Compound, Space group, Method, Intrinsic Seebeck coefficient along the a axis at 900 K [uV/K], "Sc (undoped, 900 K) [uV/K]"
Ba2AgCuS2F2, P-4m2, r²SCAN with spin–orbit coupling, -520, -1121